Formula, Case, Functional, Remark, log10 of the forward rate constant from the adsorbed state (s⁻¹) at 250 °C
a-SiO₂ with an OH site density of 4.1 sites/nm², "reaction O-[C3H9Si]* + Ru(EtCp)2 → O-Ru(EtCp)* + [C3H9Si]EtCp (Ru(EtCp)2 = bis(ethylcyclopentadienyl)ruthenium) at a full inhibitor layer of (dimethylamino)trimethylsilane (bound by SiMe3(NMe2) + H* → SiC3H9* + C2H7N; 2.8 per nm²), 1.45 nm² slab cell, gas phase at 10 Pa", transition-state theory on ωB97M-V//r2SCAN+rVV10, "not checked against measurements; from a constrained structure, not a true saddle; one patch of a glass that a learned potential made; the slab has a lower form; with estimated vibrations", -37.4